First-principles data

Sn8AuSb (C222), under biaxial strain of +1.5% in the (001) plane
functional: r2SCAN meta-GGA
density of states within about 0.2 eV of the Fermi energy: 0.446 states/eV per atom
strain energy: 2.801 meV atom⁻¹
mean biaxial stress (tension positive): 1.092 GPa

CdMgLi2 (Fm-3m)
functional: DFT-LDA
density of states within about 0.2 eV of the Fermi energy: 0.342 states/eV per atom
average Fermi velocity: 9.825 10⁵ m/s

Mn4WVCr2 (R-3m), under biaxial strain of +2.25% in the (0001) plane
functional: LDA+SOC
density of states within about 0.2 eV of the Fermi energy: 1.442 states/eV per atom

Ni2Ta (I4/mmm)
functional: PBE+SOC
density of states within about 0.2 eV of the Fermi energy: 0.479 states/eV per atom
average Fermi velocity: 3.842 10⁵ m/s

WMo2 (C2/m)
functional: optB88-vdW
density of states within about 0.2 eV of the Fermi energy: 0.565 states/eV per atom

In2Au3Pd2Si3 (P2/m)
functional: DFT (PBEsol)
remark: doubtful
density of states within about 0.2 eV of the Fermi energy: 0.337 states/eV per atom

MoSnO5 (Amm2)
functional: r2SCAN meta-GGA
remark: doubtful
density of states within about 0.2 eV of the Fermi energy: 0.101 states/eV per atom

Hf2Ba2P3Br3 (P-6m2), fixed Ba2Hf2P3Cl3 cell
functional: DFT (PBE)
density of states within about 0.2 eV of the Fermi energy: 0.233 states/eV per atom

GaNi6Si (P4/mmm), +2% [110] uniaxial strain, lateral dimensions fixed
functional: DFT-LDA
density of states within about 0.2 eV of the Fermi energy: 0.942 states/eV per atom
strain energy: 4.694 meV atom⁻¹
σ (uniaxial, tension positive): 7.225 GPa

NiAs-type BeTe
functional: RPBE
density of states within about 0.2 eV of the Fermi energy: 0.155 states/eV per atom
average Fermi velocity: 5.903 10⁵ m/s

PVSe4 (P-6m2)
functional: PBE+D3(BJ)
density of states within about 0.2 eV of the Fermi energy: 0.325 states/eV per atom
DOS spin polarization near EF: -17.95 %
largest single-site spin moment (m_max): 0.866 μ_B

Mn (Im-3m)
functional: DFT (PBEsol)
density of states within about 0.2 eV of the Fermi energy: 2.010 states/eV per atom
average Fermi velocity: 2.890 10⁵ m/s
DOS spin polarization near EF: 36.49 %
Hill shear modulus: 53.45 GPa
E_Hill: 149.9 GPa
c11: 264.1 GPa
experimental value: Mn (α, complex cubic, I-43m): Young's modulus = 200 GPa; Mn (α, cubic, I-43m): shear modulus = 78 GPa

ReWS3Se, 2D form
functional: r2SCAN meta-GGA
density of states within about 0.2 eV of the Fermi energy: 0.446 states/eV per atom

FeInNP (Pmm2), under biaxial strain of -1.5% in the (001) plane
functional: WC
density of states within about 0.2 eV of the Fermi energy: 0.464 states/eV per atom

Ag
functional: AM05
remark: doubtful
density of states within about 0.2 eV of the Fermi energy: 0.271 states/eV per atom

Sn5Ge3 (Cm)
functional: optB88-vdW
density of states within about 0.2 eV of the Fermi energy: 0.070 states/eV per atom

AgGeF6 (P-1)
functional: r2SCAN meta-GGA
density of states within about 0.2 eV of the Fermi energy: 0.623 states/eV per atom

Ti4W2AlSn (R-3m)
functional: vdW-DF-C09
density of states within about 0.2 eV of the Fermi energy: 0.481 states/eV per atom

rock-salt SnAs (Fm-3m)
functional: DFT (PBEsol)
remark: doubtful
density of states within about 0.2 eV of the Fermi energy: 0.348 states/eV per atom

HgI (Fm-3m)
functional: DFT-LDA
density of states within about 0.2 eV of the Fermi energy: 0.620 states/eV per atom
average Fermi velocity: 6.622 10⁵ m/s

Ru2PbSrO6 (I-42m), under biaxial strain of -1% in the (110) plane
functional: DFT (PBEsol)
density of states within about 0.2 eV of the Fermi energy: 0.600 states/eV per atom
DOS spin polarization near EF: -23.20 %
largest single-site spin moment (m_max): 0.738 μ_B
strain energy: 2.676 meV atom⁻¹
mean biaxial stress (tension positive): -3.241 GPa

omega-phase Ti, under 3 GPa pressure
functional: vdW-DF
density of states within about 0.2 eV of the Fermi energy: 1.004 states/eV per atom

TiTaCN (R3m)
functional: SCAN
density of states within about 0.2 eV of the Fermi energy: 0.313 states/eV per atom
average Fermi velocity: 7.046 10⁵ m/s

MoAs2 (C2/m), initially C2/m
functional: LAK
density of states within about 0.2 eV of the Fermi energy: 0.286 states/eV per atom

Nb2PbBaO6 (P4/mmm), under 10 GPa pressure
functional: TPSS
density of states within about 0.2 eV of the Fermi energy: 0.281 states/eV per atom

TaNbMo2P4 (Pmm2)
functional: DFT (PBEsol)
density of states within about 0.2 eV of the Fermi energy: 0.421 states/eV per atom

TaNbAsP (Imm2), -1.5% uniaxial strain along [100]
functional: DFT (PBEsol)
remark: doubtful: the k-mesh, or the interpolation on it, may be too coarse
density of states within about 0.2 eV of the Fermi energy: 0.166 states/eV per atom
average Fermi velocity: 3.413 10⁵ m/s

VPt3 (Pm-3m)
functional: AM05
density of states within about 0.2 eV of the Fermi energy: 1.066 states/eV per atom
average Fermi velocity: 2.692 10⁵ m/s
DOS spin polarization near EF: 74.09 %
largest single-site spin moment (m_max): 1.314 μ_B
experimental value: VPt3 (phase not stated): ordered moment = 1 μB (for V, 1.7 K, atomically ordered)

Ti3NbSi2Ge2 (Pmmm), at 8 GPa
functional: r2SCAN meta-GGA
density of states within about 0.2 eV of the Fermi energy: 0.526 states/eV per atom

A15 Nb3Al (Pm-3n)
functional: DFT (PBE)
remark: doubtful: the average over energy may be far from the value at the Fermi level itself, and can even change the other way
density of states within about 0.2 eV of the Fermi energy: 1.592 states/eV per atom

GaAu2BSi2 (P-6m2)
functional: DFT-LDA
density of states within about 0.2 eV of the Fermi energy: 0.235 states/eV per atom

Ni2CoGe6 (Immm)
functional: rSCAN
density of states within about 0.2 eV of the Fermi energy: 0.319 states/eV per atom